According to DFT (PBE), Ti2NbN3 (P-3m1) (+1.2% biaxial strain in the (0001) plane) (remark: doubtful) has an energy relative to the unstrained cell of 3.402 meV/atom.
At the DFT (PBE) level, ordered Si0.5Ge0.5 (P-6m2) (-1.5% biaxial strain in (10-10), no Poisson relaxation) shows an energy relative to the unstrained cell of 6.212 meV/atom and a mean in-plane stress, positive in tension of -3.100 GPa.
At the DFT (PBEsol) level, In3GaAl2Sb6 (P-4m2) (+2% biaxial strain in (001), no Poisson relaxation) shows an energy relative to the unstrained cell of 7.917 meV/atom and a mean in-plane stress, positive in tension of 1.820 GPa.
According to PBE+D3, In2GaAs3 (I-4m2) (+3% biaxial strain in (001), no Poisson relaxation) has an energy relative to the unstrained cell of 17.76 meV/atom and a mean in-plane stress, positive in tension of 3.195 GPa.
According to SevenNet-0+D3(BJ) (machine-learned potential), LaY2LuO6 (P3m1) (+4.5% uniaxial strain along [0001]) has an energy relative to the unstrained cell of 9.089 meV/atom and a uniaxial stress, positive in tension of 4.734 GPa.
At the PET-MAD-S 1.6 (machine-learned potential) level, pseudobrookite-type magnesium dititanate (biaxially strained by +3% in the (001) plane) shows an energy relative to the unstrained cell of 21.31 meV/atom and a mean in-plane stress, positive in tension of 9.665 GPa.
At the MACE-MPA-0 (machine-learned potential) level, Mn2Cu3 (I4/mmm) (+1% uniaxial strain along [100]) shows an energy relative to the unstrained cell of 0.019 meV/atom and a uniaxial stress, positive in tension of 0.040 GPa.
At the rigid-ion Morse (force field) level, ordered SrZr0.5Ti0.5O3 (I4/m) (biaxially strained by +3% in the (110) plane) shows an energy relative to the unstrained cell of 20.69 meV/atom and a mean in-plane stress, positive in tension of 7.925 GPa.